Computed values

According to RPBE on r2SCAN geometries, the recoil ejection of Si from the surface of bare C54-TiSi2(001) (kick 25° from the outward normal at a random open azimuth to the Si atom, which has 4 Si-Ti and 3 Si-Si bonds to the surface and is outermost, 1.57 nm² cell at 0 K) (remark: not checked against measurements) has a frozen-atom removal energy (to take neutral Si far away with every atom frozen) of 4.98 eV.
According to G0W0@ωB97X-D3(BJ)//ωB97X-D3(BJ), gaseous GeCl3(OMe) (name: trichloro(methoxy)germane) has a binding energy of occupied level 7 (counted from the highest, with levels of like energy grouped) of 14.4 eV, a binding energy of occupied level 8 (counted from the highest, with levels of like energy grouped) of 14.6 eV, a binding energy of occupied level 9 (counted from the highest, with levels of like energy grouped) of 15.9 eV, a binding energy of occupied level 10 (counted from the highest, with levels of like energy grouped) of 16.3 eV and a binding energy of occupied level 11 (counted from the highest, with levels of like energy grouped) of 18.6 eV.
According to LAK on r2SCAN geometries, F-43m 3C-SiC with Mg impurities filling 6.25% of the Si sites (N_Mg = 3.0×10²¹ cm⁻³) (periodic charge-neutral doping, pristine r2SCAN lattice constants, SOC not included) (remark: not checked against measurements; its carriers are neither clearly free nor bound; the valence band edge is ill-defined) has a calculated mean energy of the second-lowest minority-spin impurity band in the gap (above the valence band edge) of 0.51 eV, a calculated bottom of the second-lowest minority-spin impurity band in the gap (above the valence band edge) of 0.35 eV, a calculated top of the second-lowest minority-spin impurity band in the gap (above the valence band edge) of 0.72 eV, a filling of the second-lowest minority-spin impurity band in the gap of 5 %, a share on Mg of the second-lowest minority-spin impurity band in the gap of 5 % and a share on Mg's neighbors of the second-lowest minority-spin impurity band in the gap of 47 %.
According to r2SCAN+rVV10, a shorted capacitor of tetragonal (P4mm) PbZr0.5Ti0.5O3 (001) between TiC(001) electrodes (16 cation planes thick, ending in (Zr,Ti)O2 below and PbO above, ordered alloy, rock-salt TiC strained to fit the film, abrupt single-domain model, polarized away from the top interface, planes counted from the interface that the polarization points away from) (remark: not checked against measurements; the electrode is strained by up to 7.7%) has a density of states at the Fermi level in cation plane 1 of 0.0045 per eV per cation, a density of states at the Fermi level in cation plane 2 of 0.00048 per eV per cation, a density of states at the Fermi level in cation plane 3 of 0.00014 per eV per cation, a density of states at the Fermi level in cation plane 4 of 1.4e-05 per eV per cation, a density of states at the Fermi level in cation plane 5 of 8e-06 per eV per cation and a density of states at the Fermi level in cation plane 6 of 3.8e-07 per eV per cation.
According to ωB97X-D3(BJ), the reactant complex of the gas-phase ligand exchange Ru(CH3)F4 + Al(CH3)3 → Ru(CH3)2F3 + Al(CH3)2F (quartet) has an entropy at 298 K and 1 bar relative to the separated reactants of -152.3 J/(mol K), a total Hirshfeld charge on the first reactant's atoms of -0.41 e and a net spin population on the first reactant's atoms of 2.01.
According to HSE06+D3(BJ), an S vacancy with added NH near the interface of amorphous HfO2 on single-layer WS2 (1.5 Å from interface 1, on the WS2 monolayer side) (remark: one site in one model; the passivant doesn't stay bonded at the defect; includes a wider rearrangement of the stack; not checked against measurements) has a binding energy (positive if bound) relative to a free NH radical (charge 0 before and after) of 7.05 eV, a binding energy (positive if bound) relative to a free NH radical (Fermi level at the VBM of monolayer WS2) of 7.38 eV, a binding energy (positive if bound) relative to a free NH radical (Fermi level at mid-gap of monolayer WS2) of 7.05 eV and a binding energy (positive if bound) relative to a free NH radical (Fermi level at the CBM of monolayer WS2) of 6.51 eV.
At the TASK level, defect complex V_O + 2 H near the heterointerface of an amorphous ZrO2 film on amorphous Al2O3 (0.1 angstroms inside the Al2O3 (amorphous) from interface 1) (remark: one site in one model; one charge is only metastable; the glass itself may hold the carrier; the passivant doesn't stay bonded at the defect; the same calculation in HSE06 missed its lab check) shows a transition level above valence band of amorphous ZrO2 (+3/+2) of -0.65 eV.
At the HSE06 hybrid DFT level, a cobalt atom occupying a hafnium lattice site (Co_Hf) in HfSiO4 (No. 141) (q = +1, S = 3, approximate C1 symmetry) (remark: a lower, rearranged state exists; the ground state is unsure) shows a net spin on all the Co atoms of 3.24 electrons, a net spin on all the Hf atoms of -0.02 electrons, a net spin on all the O atoms of 2.79 electrons and a net spin on all the Si atoms of 0.00 electrons.
According to LAK ΔSCF on r2SCAN geometries, the metal atom (of those within 4 Å) whose 1s level changes most at an O vacancy (charge +2) in amorphous In-Ga-Zn-O (In:Ga:Zn = 3:2:1) (remark: not checked against measurements; a learned potential made the glass; most sites include a lasting rearrangement of the glass) has a scatter (1σ) of the core-level Zn 2p binding-energy shift (over 9 sites where that is Zn) of 0.43 eV.
At the r2SCAN meta-GGA level, an O atom (bonded to 3 In and 1 Zn; 2.82 Å from the defect) at an O vacancy holding one H (charge +1; as H on metal; the missing O was bonded to 3 In and 1 Ga; nearest metals Ga at 1.9 Å, In at 2.2 Å, In at 2.3 Å, In at 2.7 Å and Zn at 3.0 Å) in amorphous In-Ga-Zn oxide (In:Ga:Zn = 3:1:2) (remark: not checked against measurements; a learned potential made the glass; without the cell's charged background, about 0.2 eV higher per unit of positive charge; with the core hole its sign may differ) shows an initial-state O 1s binding-energy shift (relative to its element's mean in the defect-free film) of 0.20 eV and an initial-state O 1s binding-energy shift (relative to the same atom without the defect) of -0.02 eV.
According to r2SCAN meta-GGA, an O atom (bonded to 1 In and 2 Zn; 3.72 Å from the defect) at an O vacancy holding one H (charge +1; as H on metal; the missing O was bonded to 2 In and 2 Zn; nearest metals Zn at 1.9 Å, In at 2.1 Å, In at 2.2 Å, Zn at 2.7 Å and Zn at 3.4 Å) in amorphous In-Zn-O with In:Zn = 1:2 (remark: such values missed their lab check; a learned potential made the glass; includes a lasting rearrangement of the glass) has a quadrupole coupling C_Q of ¹⁷O of 4.45 MHz and a field-gradient asymmetry η of 0.16.
According to harmonic transition-state theory on r2SCAN+rVV10//rev-vdW-DF2, H2O2(ad) → 2 OH(ad) on Ir(111) (PF3 precoverage: 2.9 nm⁻²) (A = 1.03 nm²) (remark: the same calculation in rev-vdW-DF2 missed its lab check on clean surfaces' barriers; any barrier to entering the layer is left out) has a log10 of the reaction probability per collision from the gas (300 °C, if the layer doesn't block it) of 0.0.